First-principles data

According to optB88-vdW, PdCuTe4 (space group P2/m) has an electronic DOS in a window of about ±0.4 eV centered on the Fermi energy of 0.531 states/eV per atom. According to WC, intermetallic TiMgGa (space group P6_3/mmc, #194) has an electronic DOS in a window of about ±0.4 eV centered on the Fermi energy of 0.697 states/eV per atom. According to OFR2, intermetallic Fe2CoAl2Ga2 (space group Fmmm, #69) (superlattice, 1/1 stacking) (remark: doubtful: the average over energy may be far from the value at the Fermi level itself, and can even change the other way) has an electronic DOS in a window of about ±0.4 eV centered on the Fermi energy of 0.635 states/eV per atom. According to r²SCAN, Co2AlGaGe2 (cobalt aluminum gallium germanide) (space group Pmc2_1, #26) (superlattice, 1/1 stacking) has an electronic DOS in a window of about ±0.4 eV centered on the Fermi energy of 0.526 states/eV per atom.